Computed values

Cd3HgZn2Se6 in Cm | r2SCAN | V/N: 27 Å³/atom